Simulation summary

Formula & Symmetry & Functional & Shear modulus [GPa] & Young's modulus [GPa] & Poisson ratio & Density [g/cm³] & Hydrostatic bulk modulus [GPa] & Universal anisotropy index \\
\hline
V$_{6}$CoIr & Pm$\bar{3}$ & r²SCAN & 123 & 313 & 0.28 & 8.93 & 233 & 0.27 \\
Mg$_{2}$Ni$_{6}$B & Fm$\bar{3}$m & r²SCAN & 64.8 & 172 & 0.33 & 6.79 & 166 & 0.18 \\
ScAg$_{2}$ & I4/mmm & r²SCAN & 40.2 & 106 & 0.32 & 7.78 & 98.5 & 2.4 \\
TaNb2WSe8 & Imm2 & r²SCAN+rVV10 & 27.9 & 69.9 & 0.25 & 7.51 & 35.5 & 4.8 \\
ordered Sr$_{1.25}$Ca$_{0.75}$Si & Pm & r²SCAN & 23.1 & 56.8 & 0.23 & 2.99 & 35.3 & 0.17 \\
Fe3ZnC & R-3m & r²SCAN & 92.8 & 234 & 0.26 & 7.18 & 160 & 0.34 \\
V$_{8}$MoRu$_{2}$ & C2/m & r²SCAN & 89.0 & 237 & 0.33 & 7.96 & 234 & 0.58 \\
Sr$_{2}$CuPdO$_{4}$ & P4/mmm & r²SCAN & 70.9 & 179 & 0.26 & 6.24 & 115 & 0.84 \\
La$_{2}$CoPt & Amm2 & r²SCAN & 19.2 & 52.3 & 0.36 & 9.13 & 62.4 & 0.81 \\
C$_{6}$H$_{2}$N$_{6}$O$_{2}$ & P2$_{1}$/c & r²SCAN+rVV10 & 10.7 & 28.2 & 0.32 & 1.95 & 22.1 & 9.4 \\
CaTiIr & P4/nmm & r²SCAN & 15.3 & 42.8 & 0.40 & 7.01 & 63.1 & 2.3 \\
La$_{2}$Pd$_{4}$Zn$_{5}$ & Fmmm & r²SCAN & 33.1 & 89.4 & 0.35 & 8.22 & 98.6 & 0.21 \\
Cr$_{4}$WF$_{12}$ & I4/mmm & r²SCAN+U & 24.5 & 64.9 & 0.33 & 4.04 & 61.1 & 7.1 \\
Sc6P2OS3 & C2/m & r²SCAN & 72.3 & 176 & 0.22 & 3.60 & 104 & 0.29 \\
La$_{2}$Ir$_{4}$Ga$_{3}$Sb & P$\bar{4}$m2 & r²SCAN & 38.1 & 105 & 0.38 & 11.6 & 144 & 0.04 \\
KBe2B3O7 & C2/c & r²SCAN & 40.9 & 99.8 & 0.22 & 2.42 & 46.6 & 2.8 \\